{"compound": "Na3BaCa2Sb2Bi", "space_group": "Amm2", "method": "GGA-PBEsol", "remark": "doubtful", "effective mass of electrons [mₑ]": 0.43}
{"compound": "(11-20)-oriented Mg2Cd3S3Se2 surface", "space_group": "R3m", "system": "4.1 Å film", "method": "HSE", "calculated Eg^dir [eV]": 3.342}